{"formula": "hexagonal Cs2KSb", "sg": "P6_3/mmc, No. 194", "xc": "r2SCAN+rVV10", "m*_DOS (electrons) [mₑ]": 0.21, "electron effective density of states (Nc) at 300 K [per cm³]": 2.4e+18, "ΔE to next CB [eV]": 1.46, "effective hole mass [mₑ]": 1.9, "hole density-of-states effective mass [mₑ]": 4.0, "effective density of states in the valence band at 300 K [per cm³]": 2e+20}
{"formula": "trigonal NaYMgCl6", "sg": "P-31c, No. 163", "xc": "r2SCAN+rVV10", "m*_DOS (electrons) [mₑ]": 7.8, "electron effective density of states (Nc) at 300 K [per cm³]": 5.4e+20, "ΔE to next CB [eV]": 0.00, "effective hole mass [mₑ]": 2.9, "hole density-of-states effective mass [mₑ]": 6.2, "effective density of states in the valence band at 300 K [per cm³]": 3.9e+20}